DD-r2SCANH run on PbBe4SSe4 (I-4m2), lattice fixed to that of CdBe4SSe4 finished: calculated smallest direct gap = 2.124 eV
hybrid DFT (HSE06) run on MgZrN2 (magnesium zirconium nitride) (R-3m) finished: calculated smallest direct gap = 3.132 eV